Calculated properties

Within transition-state theory on rev-vdW-DF2//r2SCAN+rVV10, the etch step *Hf + *OH + HCl(g) → *Hf-Cl + H2O(g) (HCl turning OH into H2O) on amorphous HfO2 with 6.7 OH per nm² (1.19 nm² cell) (remark: not checked against measurements; a barrierless path may exist; a higher saddle may lie on the way; a lower path may exist; one patch of a glass that a learned potential made; the products lie above the transition state; the saddle covers only a later part of the step) is found to have a log10 of the rate of crossing the barrier in s⁻¹ (from the gas at 1 Torr, per free site, 600 °C) of 4.0, a log10 of the rate constant of crossing the barrier in s⁻¹ (from the start of the path, 25 °C) of 11.0, a log10 of the rate constant of crossing the barrier in s⁻¹ (from the start of the path, 250 °C) of 11.5 and a log10 of the rate constant of crossing the barrier in s⁻¹ (from the start of the path, 600 °C) of 11.8. substitutionally Sb-doped Zn2SnO4 (P4122) (12.5% of Zn sites, 3.1×10²¹ cm⁻³) (q = 0 dopants repeated periodically, site bonded to 4 O, r2SCAN lattice constants of the undoped host, site point group 2) was studied in DFT (r2SCAN) (remark: not checked against measurements), where its mean nearest-neighbor distance of Sb equals 2.127 Å, its shortest nearest-neighbor distance of Sb equals 2.050 Å, its longest nearest-neighbor distance of Sb equals 2.205 Å, its displacement of Sb from the lattice site equals 0.13 Å, its mean nearest-neighbor distance of the replaced atom in the undoped host equals 1.994 Å and its mean linear lattice strain if the cell were freed equals 1.645 %. An O atom (bonded to 4 In at 2.12 to 2.36 Å) in non-crystalline In-Ga oxide of metal composition In:Ga = 2:1 (quenched sample no. 7, free of defects) was studied in r2SCAN with semicore states (remark: such values missed their lab check; a learned potential made the glass), where its quadrupole coupling C_Q of ¹⁷O equals 2.48 MHz. An ordered monolayer of the carboxylic acid C9H18O2 (R-COOH → RCOO* + ½ H2, R = octyl) on bare Al(111) (3.63 molecules per nm², 1 per cell) was studied in optB88-vdW on rev-vdW-DF2 geometries (remark: not checked against measurements; noisy by about 0.05 eV), where its work function of the uncoated surface equals 4.23 eV. A C atom (bonded to 3 H and C) of intact adsorbed EtNH2 on Al2O3 (amorphous, 7.2 surface OH per nm²) (θ = 0.90 nm⁻²) was studied in r2SCAN ΔSCF on r2SCAN+rVV10 geometries (remark: one small patch, and a learned potential made the glass; the surface is metastable, as it has a lower form), where its core-level C 1s binding energy (from the vacuum level of the adsorbate-free surface, calibrated to one measured line) equals 291.05 eV. A defect pair of interstitial hydrogen and a vanadium dopant on a silicon site in 4H-SiC (4H polytype, charge 0, spin 1, on the quasi-cubic site of Si, about Cs symmetry, nucleus: V with 1 H at 1.74 Å and 5 C at 1.97 to 2.54 Å, part of the defect and with the most spin) was studied in r2SCAN on HSE06 geometries (remark: not checked against measurements), where its quadrupole coupling eQVzz/h of ⁵¹V equals -5.53 MHz. Within DFT (LDA), an AgBiP2S6 monolayer isostructural with monolayer CuInP2S6 (with no polar displacement, on its own relaxed lattice) (remark: not checked against measurements) is found to have an energy relative to the polar form of 24.7 meV per 10-atom cell. The reaction OH* + N2H4 → NHNH2* + H2O (surface group's replacement) on hydroxylated wurtzite ZnO(0001) surface with a bridging OH density of 5.6 nm⁻² (1.08 nm² supercell) was studied in rev-vdW-DF2//r2SCAN+rVV10 (remark: not checked against measurements; the polar slab has an unscreened field), where its reaction energy (from the separated reactants to the separated products, at the best site found) equals -0.42 eV. A Ga atom (with a share of the trapped electrons; neighbours O at 1.80, 1.90 and 1.96 Å; nearest metal Ga at 2.35 Å; 1.77 Å from the defect) at an O vacancy holding one H (charge -1; as H on metal; the missing O was bonded to 3 Ga; nearest metals Ga at 1.8 Å, Ga at 1.8 Å, Ga at 1.9 Å, Zn at 3.6 Å and Ga at 3.6 Å) in non-crystalline Ga-Zn oxide of metal composition Ga:Zn = 5:1 was studied in LAK on r2SCAN geometries (remark: such values missed their lab check; a learned potential made the glass; metals trap two of the electrons), where its quadrupole coupling C_Q of ⁷¹Ga equals -28.3 MHz and its field-gradient asymmetry η equals 0.59. a Ge dangling bond (backed by two Si and one Ge) with added SH near the interface of SiO2 on relaxed Si0.5Ge0.5(001) (depth in Si0.5Ge0.5 = 0.9 Å, relative to interface 1) was studied in HISS (remark: one site in one model; the site was built around H, so may be tight; a lower structure may be missing; not checked against measurements), where its binding energy (positive if bound) relative to a free SH radical (charge 0 before and after) equals 2.53 eV, its binding energy (positive if bound) relative to a free SH radical (Fermi level at the VBM of Si0.5Ge0.5) equals 2.53 eV, its binding energy (positive if bound) relative to a free SH radical (Fermi level at mid-gap of Si0.5Ge0.5) equals 2.53 eV and its binding energy (positive if bound) relative to a free SH radical (Fermi level at the CBM of Si0.5Ge0.5) equals 1.95 eV. Within ωB97M-V//ωB97X-D3(BJ), the gas-phase dissociation BMe2(NMe2)⁺ → BMe2 + NMe2⁺ (rearranged) (remark: not checked against measurements) is found to have a dissociation energy at 0 K of 2.69 eV. cubic SrTiO3 (Pm-3m) with Ge on 12.5% of the Ti sites (2.1×10²¹ cm⁻³) (periodic array of neutral dopants, at the undoped r2SCAN lattice, no spin-orbit coupling) was studied in TASK on r2SCAN geometries (remark: not checked against measurements), where its shift on doping of the lowest level into which the conduction band edge splits equals -27.580 eV, its spectral weight of the lowest level into which the conduction band edge splits equals 8 %, its shift on doping of the second-lowest level into which the conduction band edge splits equals 0.040 eV, its spectral weight of the second-lowest level into which the conduction band edge splits equals 64 %, its shift on doping of the third-lowest level into which the conduction band edge splits equals 0.426 eV and its spectral weight of the third-lowest level into which the conduction band edge splits equals 25 %. Within ωB97M-V/SMD//B3LYP-D4, the third intermediate in the aqueous cleavage of the Si-N bond of Si(NH2)3-NH2 (a cluster model of silicon nitride) by OH⁻ (1 further explicit water, etchant at 1 mol/L, associative path; at this point: adduct) is found to have a Si-N Wiberg bond order (bond to the leaving group) of 0.25, an intrinsic atomic orbital charge on the central Si of 1.73 e, an intrinsic atomic orbital charge on the leaving N of -0.79 e and a Si-O Wiberg bond order (new bond) of 0.67. Within ωB97M-V/SMD//B3LYP-D4 with 12 explicit outer waters, the half-cell reaction [Sn(C6H4O2)(OH)3(H2O)]⁻ + 2 H⁺ + 2 e⁻ ⇌ [Sn(C6H4O2)(OH)]⁻ + 3 H2O (aqueous) (ligand, in any protonation state: catecholate) (remark: the method's mean absolute error on like measurements is 0.19 V) is found to have a standard reduction potential vs SHE of 0.02 V. [Ba(HO2)(OH)(H2O)6] in aqueous solution (distorted square antiprismatic, singlet, ligand bound by 1 OH, protonated at coordinated O; ligand, in any protonation state: peroxide) was studied in ωB97M-V/SMD//B3LYP-D4 with no outer waters, where its intrinsic atomic orbital charge on Ba equals 1.84 e, its intrinsic atomic orbital charge on the HO2 ligand equals -0.72 e, its mean intrinsic atomic orbital charge per water ligand equals -0.05 e, its intrinsic atomic orbital charge on the hydroxide ligand equals -0.83 e and its intrinsic atomic orbital charge on the most positive H equals 0.425 e. the reaction AlCl* → Al* + Cl* on Al/Rh-terminated RhAl(110) precovered with 5.9 Cl per nm² (1.01 nm² cell) was studied in harmonic transition-state theory on optB88-vdW//rev-vdW-DF2 (remark: the same calculation in rev-vdW-DF2 missed its lab check on clean surfaces' barriers; any barrier to entering the layer is left out; only an estimate, as no saddle converged), where its log10 of the reaction probability per collision from the gas (300 °C, if the layer doesn't block it) equals 0.0.